Calculated properties

formula & space group & theory & frequency of the lowest Γ-point optical mode (negative values denote imaginary frequencies) [1/cm] \\
\hline
Re$_{5}$Ga & Cmmm & MACE-MPA-0 (machine-learned potential) & -30.34 \\